DFT results

## RuAl2 in #139, Ag replacing Ru (AgRu), -0.5% (001) epitaxial strain, dopant fraction 1/9
DFT (PBEsol) results
substitution energy: 2.40 eV

## CdZnSiO4 in #24, N replacing O (NO) (site 2 of 2), substituted fraction x = 1/16
PBEsol+D3(BJ) results
net spin moment of the cell: 1 μB
largest spin moment on one atom: 0.707 μB